Computed values

## trigonal AcPdBr [P-3m1, #164]
r2SCAN+rVV10 results
NN Pd–Pd separation: 2.68 angstrom
Pd–Ac nearest-neighbor distance: 3.09 angstrom
Ac–Br nearest-neighbor distance: 3.23 angstrom

## cubic Rb2MnSnBr6 [Fm-3m, #225]
r2SCAN+U+rVV10 results
Mn–Br nearest-neighbor distance: 2.66 angstrom
Sn–Br nearest-neighbor distance: 2.89 angstrom
Rb–Br nearest-neighbor distance: 3.92 angstrom

## PbIn2PaBr8 [P2/m]
r2SCAN+rVV10 results
Pa–Br nearest-neighbor distance: 2.74 angstrom
Pb–Br nearest-neighbor distance: 2.98 angstrom
In–Br nearest-neighbor distance: 3.04 angstrom

## triclinic CsCuFeF6 [P1, #1]
r2SCAN+U results
Cu–F nearest-neighbor distance: 1.89 angstrom
Fe–F nearest-neighbor distance: 1.89 angstrom
Cs–F nearest-neighbor distance: 2.99 angstrom

## orthorhombic Ta3Ru [Cmcm, #63]
r2SCAN results
Ta–Ru nearest-neighbor distance: 2.77 angstrom
NN Ta–Ta separation: 2.78 angstrom

## BaLa2Te3 [P-3m1]
r2SCAN+rVV10 results
La–Te nearest-neighbor distance: 3.22 angstrom
Ba–Te nearest-neighbor distance: 3.44 angstrom

## Ag3RhCl8 [C222]
r2SCAN+rVV10 results
Rh–Cl nearest-neighbor distance: 2.34 angstrom
Ag–Cl nearest-neighbor distance: 2.45 angstrom

## K2Cr2TiS6 [C2/m]
r2SCAN results
Cr–S nearest-neighbor distance: 2.42 angstrom
Ti–S nearest-neighbor distance: 2.44 angstrom
K–S nearest-neighbor distance: 3.13 angstrom

## cubic CuMn5S8 [F-43m, #216]
r2SCAN results
Cu–S nearest-neighbor distance: 2.29 angstrom
Mn–S nearest-neighbor distance: 2.33 angstrom

## trigonal Ba3ScNb2O9 [P-3m1, #164]
r2SCAN results
Nb–O nearest-neighbor distance: 1.98 angstrom
Sc–O nearest-neighbor distance: 2.12 angstrom
Ba–O nearest-neighbor distance: 2.90 angstrom

## monoclinic Cs2Ag2ZrSe2S2 [C2, #5]
r2SCAN+rVV10 results
Zr–S nearest-neighbor distance: 2.42 angstrom
Zr–Se nearest-neighbor distance: 2.55 angstrom
Ag–S nearest-neighbor distance: 2.58 angstrom
Cs–S nearest-neighbor distance: 3.57 angstrom

## monoclinic VNi4Ga [C2/m, #12]
r2SCAN results
NN Ni–Ni separation: 2.44 angstrom
V–Ni nearest-neighbor distance: 2.46 angstrom
Ni–Ga nearest-neighbor distance: 2.48 angstrom

## cubic K2LuIrO6 [Fm-3m, #225]
r2SCAN results
Ir–O nearest-neighbor distance: 1.89 angstrom
Lu–O nearest-neighbor distance: 2.18 angstrom
K–O nearest-neighbor distance: 2.88 angstrom

## trigonal Ca2CoGa6 [P-3m1, #164]
r2SCAN results
Co–Ga nearest-neighbor distance: 2.48 angstrom
Ca–Ga nearest-neighbor distance: 3.04 angstrom

## rhombohedral CuMoBr6 [R-3, #148]
r2SCAN+U+rVV10 results
Cu–Br nearest-neighbor distance: 2.55 angstrom
Mo–Br nearest-neighbor distance: 2.58 angstrom

## Ta2Nb4W [P-1]
r2SCAN results
Ta–W nearest-neighbor distance: 2.78 angstrom
NN Nb–Nb separation: 2.79 angstrom
Ta–Nb nearest-neighbor distance: 2.81 angstrom